Simulation summary

Formula  System  Theory  Remark  Shortest bond from adsorbate Ir to surface Ir [Å]  Shortest bond from adsorbate O to surface Ir [Å]  Shortest bond from adsorbate C to surface Ir [Å]  Longest C-C bond length within the adsorbate [Å]  Longest C-O bond length within the adsorbate [Å]  Ir-O bond length within the adsorbate [Å]
Ir(acac)(CO)2 adsorbed on Ir(211) precovered with 1.6 acac per nm²  1.82 nm² cell, acac: acetylacetonate  rev-vdW-DF2  the layer rearranges into a higher form than its reference, and a lower one may exist; the layer has a lower arrangement that the search missed; the search may have missed a lower arrangement of the layer  2.64  2.12  1.95  1.50  1.28  2.15